Computed values

DFT (PBEsol) run on tetragonal PdCu₂Ga [P4/mmm] finished: calculated E_g = 0.00 eV
BEEF-vdW run on orthorhombic In₂Ga₃BP₆ [Pmm2] finished: calculated E_g = 0.57 eV